Simulation summary

We ran MACE-MPA-0+D3(BJ) (machine-learned potential) on Sn4Si3GeO16 (Pmm2) (remark: doubtful: the cell and its end members may not have kept one structure) and found that its energy of mixing from SnGeO4 and SnSiO4 in the I41md structure is 3.330 meV/atom.